Computed values

Calculations on Li on Ga's site next to a vacancy of N in wurtzite GaN (P63mc) (charge 0, spin 1/2, about Cs symmetry, nucleus: Ga with 4 N at 1.93 to 1.98 Å, 3.09 Å from the atom with the most spin, mean of 2 alike) with HSE06 (remark: this charge is never the stable one; rough, as it's sensitive to the k-mesh; the isotropic part lacks core polarization) yield an isotropic hyperfine parameter a(⁶⁹Ga) of 28.2 MHz and a dipolar hyperfine coupling T(⁶⁹Ga) (A∥ = A_iso + 2T) of 2.17 MHz.

With DD-PBE0 on HSE06 geometries, we obtain for Ag on Ga's site in beta-Ga2O3 (C2/m) (charge -1, spin 1/2, on the Ga site with 6 O at a mean 2.00 Å, about C1 symmetry, nucleus: Ga with 4 O at 1.81 to 1.87 Å, 3.29 Å from the atom with the most spin) (remark: the isotropic part lacks core polarization) an isotropic hyperfine parameter a(⁶⁹Ga) of -12.8 MHz and a dipolar hyperfine coupling T(⁶⁹Ga) (A∥ = A_iso + 2T) of 1.09 MHz.